{"formula": "MgCoMn3O8", "sg": "R-3m, no. 166", "xc": "r²SCAN+U", "electron effective mass m* [mₑ]": 1.60}